Simulation summary

compound, space group, system, theory, remark, result
Mo4TeSe7, -, sheet, PET-OMat-S (machine-learned potential), doubtful: the cell and its end members may not have kept one structure, ΔE_mix vs. isostructural 2D MoSe2 and 2D MoTe2 4.469 meV atom⁻¹
Al1 Ga1 In1 P3, "Cm, no. 8", "neutral missing Ga atom, supercell size: 36 atoms, reference: pure elements", SevenNet-l3i5 (machine-learned potential), -, defect formation enthalpy ΔH_f 3.44 eV